Calculated properties

PBEsol ΔSCF on r2SCAN+rVV10 geometries gives a Si atom (bonded to 3 H and Cl, and to N of the surface) of intact adsorbed SiH3Cl on TiN(100) (clean surface) (adsorbed at an areal density of 0.86/nm²) (remark: its lab check passed, but had no case like this; at best metastable, as a reacted form is lower) a core-level Si 2p3/2 binding energy (from the Fermi level, calibrated to one measured line) of 101.85 eV.

DFT (PBEsol) predicts that the band of the symmetric Si-C stretch of CH3 bonded to Si (mixed with the symmetric Si-O stretch of O bonded to two Si; motion of the slab's own bonds; one mode per cell) at the reacting site after the step O-H* + SiMe3(OEt) → O-SiMe3* + EtOH on OH-terminated amorphous SiO$_{2}$ (4.1 OH nm⁻²) (lateral cell size 1.5 nm²) (remark: not checked against measurements; one small patch, and a learned potential made the glass; the product may have lower forms; less sure, as it couples to atoms that were held) has an infrared intensity (per cell, field normal to the surface) of 5.2 km/mol.

hybrid DFT (HSE06) predicts that Ca$_{Ga}$-Ge$_{Ga}$ in beta-gallium(III) oxide (#12) (most favourable atomic arrangement for each defect charge) (remark: the supercell may bias an open shell's anisotropy; not checked against measurements) has a lowest principal value of the elastic dipole (positive if it expands the crystal) (charge +1, Fermi level at the valence band top) of 9.9 eV, a middle principal value of the elastic dipole (positive if it expands the crystal) (charge +1, Fermi level at the valence band top) of 14.2 eV and a highest principal value of the elastic dipole (positive if it expands the crystal) (charge +1, Fermi level at the valence band top) of 17.9 eV.

a mean-field microkinetic model on r2SCAN+rVV10//rev-vdW-DF2 (worse than guessing on published processes) gives thermal ALD of CuAl2 on Al-terminated θ-CuAl2(001) from [Cu(Me-amd)]2, then Al(CH3)3, then H2 (doses: 10 Pa for 2 s then 100 Pa for 10 s then 100 Pa for 10 s, with 5 s purges, Me-amd: N,N'-dimethylacetamidinate) (remark: this model missed its lab check; growth from the precursor alone may be false; the precursor already loosens a ligand as it lands; the model has no sink for the precursor's carbon, so any that stays limits growth; saturation is unsure, as dense layers rebuild the surface; the cycles deposit an excess of the co-reactant's metal, off the film's composition, with solid AlN favoured; the co-reactant alone keeps depositing its own metal; not yet steady) a net Cu growth per cycle (400 °C) of 0.20 atoms/nm².

DFT (r2SCAN) predicts that an O atom (bonded to 1 In and 2 Ga; 2.55 Å from the defect) at interstitial H (charge -1; as H on metal; nearest metals Ga at 1.6 Å, In at 2.1 Å, Ga at 3.0 Å, Ga at 3.0 Å and Ga at 3.3 Å) in indium gallium oxide (amorphous, 1 In per 5 Ga) (remark: not checked against measurements; a learned potential made the glass; usually not the lowest form at this charge; without the cell's charged background, about 0.2 eV higher per unit of positive charge; with the core hole its sign may differ) has an initial-state O 1s binding-energy shift (relative to its element's mean in the defect-free film) of -0.30 eV and an initial-state O 1s binding-energy shift (relative to the same atom without the defect) of 0.06 eV.

r2SCAN+rVV10 predicts that polar orthorhombic (Pca21) HfO2 with N on 1.56% of the anion sites and F on 1.56% of the anion sites (stress-free, Hf32O62NF cell, lowest unconstrained path found for polarization reversal in 32 formula units) has a volume per cation site (at the transition state) of 32.93 Å³ and a computed band gap (at the transition state) of 4.57 eV.

DD-r2SCAN gives Sr$_{Hf}$-Y$_{Hf}$ in polar orthorhombic hafnia (#29) (most favourable atomic arrangement for each defect charge) (remark: not checked against measurements) a relaxation volume (charge -1, Fermi level at the valence band top) of 20.2 Å³, a relaxation volume (charge -1, Fermi level at the conduction band bottom) of 18.3 Å³, a slope of the formation energy with tensile biaxial strain in the (001) plane (charge -1, Fermi level at the valence band top) of -345 meV/% and a slope of the formation energy with tensile strain under uniaxial stress along [100] (charge -1, Fermi level at the valence band top) of -113 meV/%.

optB88-vdW on rev-vdW-DF2 geometries gives an ordered monolayer of the thiol C6H6S (R-SH → RS* + H*, R = phenyl, H* on a surface anion) on bare tetragonal SrTiO3(001), SrO-ended (grafting density 4.95 molecules/nm², 3 per simulation cell) (remark: this kind of calculation missed its lab check; such changes were mostly too negative; protons moved, so the layer isn't quite the equation's product) a change in work function on coating (the step in the vacuum level, with no band bending) of 2.30 eV.